{"compound": "first transition state in the aqueous cleavage of the Si-Cl bond of Si(SiH3)3-Cl (a cluster model of silicon after a halogen's etch) by HF", "system": "4 further explicit waters, etchant at 1 mol/L, associative path; at this point: Si-F forms and H transfer", "method": "B3LYP-D4/C-PCM", "Si–Cl distance to the leaving group [Å]": 2.214, "modulus of the imaginary frequency ωi [cm⁻¹]": 151, "Si-F distance (forming bond) [Å]": 2.421, "bond angle between the attacking and departing groups [deg]": 177}
{"compound": "activated complex of the gas-phase reaction in which Si2Cl6 silylates SnCl2 to yield Sn(SiCl3)Cl and SiCl4", "system": "on the singlet potential energy surface", "method": "ωB97X-D3(BJ)", "Si-Cl distance (forming bond) [Å]": 2.10, "Mayer bond order of the forming Si-Cl bond": 0.99}